When an adsorbed Bi 6-mer on clean rutile-type TiO₂(110) (lowest flat-lying form) is calculated with r2SCAN+rVV10 (remark: depends on the slab's thickness; the flat form isn't level), the shortest Bi-Bi distance within the cluster is 2.93 Å, the shortest distance to a surface O atom is 2.16 Å, the net Bader charge on the cluster is 1.25 e, the net Hirshfeld spin moment on the cluster is 0.9 μB and the adhesion energy against the free cluster frozen in this shape (positive if bound) is 2.83 eV. When a supported Bi_6 cluster on 1L PtSe₂ (1T polytype) (lowest flat-lying form) is calculated with r2SCAN+rVV10, the shortest Bi-Bi distance within the cluster is 2.88 Å, the shortest distance to a surface Se atom is 2.86 Å, the net Bader charge on the cluster is 0.84 e, the net Hirshfeld spin moment on the cluster is 0.0 μB and the adhesion energy against the free cluster frozen in this shape (positive if bound) is 1.95 eV.